DFT results

r2SCAN meta-GGA gives the (010) orthorhombic ZrInSb2 surface (Amm2) (film 5.9 angstroms in thickness) a surface energy σ of 1.0 J/m^2.
BLYP predicts that the (001) monoclinic Ca2Ir2GaAl surface (C2/c) (film 4.2 angstroms in thickness) (remark: doubtful: it includes the strain energy of another functional's geometry) has a surface energy σ of 0.9 J/m^2.
PET-OMat-S (machine-learned potential) gives the (110) surface of ScSbSe (P4/nmm) (8.0 Å film) a surface energy σ of 0.4 J/m^2.
PET-OMat-S (machine-learned potential) gives the (100) orthorhombic LaCo2Ga5 surface (Immm) (film 9.9 angstroms in thickness) a surface energy σ of 1.1 J/m^2.